Within DD-RSH-CAM, the Cd<sub>Ge</sub> defect in α-quartz GeO<sub>2</sub> (remark: the carriers may be the host's own; a charge may not be stable; a further charge may be stable) is found to have a maximum stable charge state of 4 e.
The Re<sub>Al</sub> defect in Al<sub>7</sub>BN<sub>8</sub> [Cm] (atomically ordered alloy, substitution at the 4b Wyckoff site, 4 neighbouring N atoms, average site–N distance 1.90 Å) was studied in HSE06, where its maximum stable charge state equals 4 e.
The C<sub>Se</sub> defect in Zn<sub>4</sub>SeS<sub>3</sub> [P-43m] (alloy with an ordered atomic arrangement) was studied in HSE06 (remark: a further charge may be stable; a charge may not be stable), where its maximum stable charge state equals 4 e.
The Se<sub>N</sub> defect in InAl<sub>7</sub>N<sub>8</sub> [Cm] (ordered alloy, Wyckoff position 2a, coordinated by 4 Al at an average distance of 1.94 Å) was studied in HSE06 (remark: a further charge may be stable; this method missed its lab check), where its maximum stable charge state equals 1 e and its lowest stable charge state equals 0.00 e.
Within HSE06, the Re<sub>Al</sub> defect in In<sub>3</sub>AlAs<sub>4</sub> [P-43m] (alloy with an ordered atomic arrangement) (remark: a charge may not be stable) is found to have a maximum stable charge state of 2 e.